Simulation summary

- NH2 adsorbed on Si(111), with one Cl on each top Si atom, coverage 0.87 per nm², intact: r2SCAN+rVV10 (remark: distant slab atoms move, so it may depend on the cell's size; at best metastable, as a reacted form is lower in r2SCAN+rVV10) deformation energy of the surface 1.75 eV, deformation energy of the adsorbate 0.01 eV, interaction energy of the deformed adsorbate and surface -2.97 eV, nonlocal dispersion term of the adsorption energy -0.18 eV, zero-point energy change on adsorption 0.23 eV, highest harmonic wavenumber of the adsorbate 3321 cm-1